rev-vdW-DF2 on r2SCAN+rVV10 geometries run on one Pt atom on free-standing graphene with a divacancy whose 4 rim atoms each carry one H (remark: the same calculation in r2SCAN+rVV10 missed its lab check; the highest hop lies on one face, not in the crossing) finished: penetration transition-state energy vs. free atom = -1.55 eV, energy of the penetration transition state referenced to the adatom on the pristine sheet = 0.31 eV
RPBE//rev-vdW-DF2 run on elementary step CH4* + * → CH3* + H* on Co(0001) finished: energy barrier for the surface reaction from the adsorbed initial state = 1.27 eV, transition-state energy relative to the gas-phase reactant = 1.33 eV
a collision-limit estimate on ωB97M(2)//PBE0-D3(BJ) run on gas-phase reaction HfCpCl3 → HfCpCl2 + Cl (remark: not checked against measurements) finished: log₁₀ of the upper-bound high-pressure-limit rate coefficient in s⁻¹ at 200 °C = -36.0, log₁₀ of the upper-bound high-pressure-limit rate coefficient in s⁻¹ at 300 °C = -26.6, log₁₀ of the upper-bound high-pressure-limit rate coefficient in s⁻¹ at 400 °C = -20.0
optB88-vdW//r2SCAN+rVV10 run on amorphous SiO2 with 4.1 OH per nm², reaction [C6H4N3]* + Ru(EtCp)2 → EtCp* + [C6H4N3]Ru(EtCp) (Ru(EtCp)2 = bis(ethylcyclopentadienyl)ruthenium) at a full inhibitor layer of benzotriazole (bound by benzotriazole + OH* → C6H4N3* + H2O; 2.1 per nm²), less one molecule per cell,, 1.45 nm² cell (remark: not checked against measurements; one patch of a glass that a learned potential made; the reference layer relaxed to a lower form; the slab has a lower form) finished: reaction energy before product desorption, relative to the separated reactants = 1.33 eV
ωB97M-V//ωB97X-D3(BJ) run on gas-phase dissociative ionization e⁻ + IrCp(CO)(CNMe) → IrCp(CO)⁺ + CNMe + 2 e⁻, CNMe: methyl isocyanide (remark: not checked against measurements; far from the other functionals) finished: thermodynamic threshold (T = 0 K) = 9.73 eV
rev-vdW-DF2 run on adsorbed C2H5 on the (111) surface of platinum, slab cell with a surface area of 1.29 nm² (remark: a forced packing, past saturation) finished: work function for an areal density of 10.1 adsorbates per nm² = 4.07 eV, average Bader charge per adsorbate at a coverage of 10.1 nm⁻² = -0.05 e
HSE06-D3//r2SCAN+rVV10 run on EtSH adsorbed on hydroxylated bixbyite In2O3(111), with 3.4 bridging OH per nm², coverage 0.56 per nm², reacted: split into C2H5S (on In) and H (on O), 1 S-H bond opened (remark: not checked against measurements; other products may be lower) finished: reactive adsorption energy E_ads vs. gas-phase adsorbate (more negative = stronger binding) = -1.59 eV
DD-PBE0 on HSE06 geometries run on Si-I, Pd_Si center, charge +1, spin 1/2, about C3v symmetry, nucleus: Si with 4 Si at 2.35 to 2.37 Å, 7.83 Å from the atom with the most spin, mean of 3 alike (remark: the isotropic part lacks core polarization) finished: ²⁹Si isotropic hf coupling (Axx + Ayy + Azz)/3 = -6.82 MHz, ²⁹Si anisotropic hyperfine parameter b (with A∥ = a + 2b) = -1.68 MHz
HSE06 at r2SCAN's lattice run on monoclinic HfO2 in P21/c, Nb on Hf's site next to interstitial H, charge 0, C1 symmetry, local vibrational mode: the 3rd highest of 3 finished: harmonic vibrational wavenumber = 1001 1/cm
HISS run on beta-N4Si3 in P6_3/m, Rh_Si center, N↑ − N↓ equivalent to 0 μB at q = +1 and 1 μB at q = 0 (remark: such values missed their lab check) finished: Franck–Condon energy EFC in final charge state +1, from the ground-state geometry of initial charge state 0 = 0.75 eV, Huang–Rhys factor S for relaxation in charge state +1 from the geometry of charge state 0 = 14, effective phonon energy ħΩ in charge state +1, along the +1/0 configuration coordinate = 43 meV, Franck–Condon energy EFC in final charge state 0, from the ground-state geometry of initial charge state +1 = 0.80 eV, Huang–Rhys factor S for relaxation in charge state 0 from the geometry of charge state +1 = 15, effective phonon energy ħΩ in charge state 0, along the +1/0 configuration coordinate = 45 meV
transition-state theory on optB88-vdW//r2SCAN+rVV10 run on amorphous TiO2 with 4.1 OH per nm², reaction O-H* + MoCl5 → O-MoCl4* + HCl, 1.46 nm² cell, gas at 10 Pa (remark: r2SCAN+rVV10 missed its lab check on sticking probabilities; includes a surface proton's move; one patch of a glass that a learned potential made; with estimated vibrations) finished: lg(r_net / s⁻¹) per site, competing pathways excluded, T = 150 °C = 4.2, lg(r_net / s⁻¹) per site, competing pathways excluded, T = 250 °C = 4.1, lg(r_net / s⁻¹) per site, competing pathways excluded, T = 350 °C = 4.0, lg(r_net / s⁻¹) per site, competing pathways excluded, T = 450 °C = 3.7
HSE06 on r2SCAN geometries run on amorphous In-Ga oxide (In:Ga = 1:2), O atom (bonded to 3 Ga; 3.38 Å from the defect) at an O vacancy holding one H (charge +1; as H on metal; the missing O was bonded to 1 In and 3 Ga; nearest metals Ga at 2.1 Å, Ga at 2.1 Å, In at 2.2 Å, Ga at 2.4 Å and Ga at 3.2 Å) (remark: such values missed their lab check; a learned potential made the glass) finished: ¹⁷O quadrupolar coupling constant C_Q = 4.02 MHz
PW6B95-D3(BJ)//ωB97X-D3(BJ) run on gas-phase reaction HfCp2Cl2 + HOSiH2OSiH2OH → Hf(OSiH2OSiH2OH)CpCl2 + CpH, second reactant: a molecular model of a pair of neighbouring silanols; surface modeled: silica (remark: not checked against measurements; a proton relay through the neighboring OH wasn't searched, and can be far lower) finished: activation enthalpy ΔH‡ at 298 K for the singlet pathway from isolated reactants = 42.0 kJ mol⁻¹
ωB97M(2)//PBE0-D3(BJ) run on gas-phase reaction Zr(OMe)4(thf) → Zr(OMe)4 + THF, thf: tetrahydrofuran (remark: not checked against measurements) finished: bond dissociation energy at 298 K (as an enthalpy) = 51.6 kJ mol⁻¹
optB88-vdW//rev-vdW-DF2 run on the reaction SiIN(C(CH3)(NCH(CH3)2))(CH(CH3)2)* → iPr-amd* + SiI* on Ni/Si-terminated NiSi(111), iPr-amd: N,N'-diisopropylacetamidinate (remark: the same calculation in rev-vdW-DF2 missed its lab check; the surface itself rearranges; the saddle has no imaginary mode on a rigid slab; the saddle is mainly another motion than the bond's breaking) finished: energy barrier for the surface reaction from the adsorbed initial state = 0.26 eV
HSE06 on r2SCAN geometries run on low-density amorphous InGaZnO4 (5.24 g/cm³), Zn atom (bonded to 4 O; 3.96 Å from the defect) at an O vacancy holding two H (charge 0; as two H on metals; the missing O was bonded to 2 Ga and 1 Zn; nearest metals Ga at 1.7 Å, Ga at 1.9 Å, Zn at 3.4 Å, In at 3.9 Å and Ga at 4.1 Å) (remark: such values missed their lab check; a learned potential made the glass) finished: ⁶⁷Zn C_Q = 26.8 MHz